Computed values

With r²SCAN, we obtain for ordered AlP0.25As0.5Sb0.25 (I-42m) ([100] axis strained uniaxially by +2%) (remark: without LO-TO splitting) a highest-frequency Γ mode without LO–TO splitting of 406 cm⁻¹.